Y2Ni2Sn3 (Cmcm) | r2SCAN | ε′(633 nm) 2.1 | imaginary part of the dielectric function at 633 nm 18
Nb3MoMn2 (P4/mmm) | r2SCAN | ε′(633 nm) -2.6 | imaginary part of the dielectric function at 633 nm 28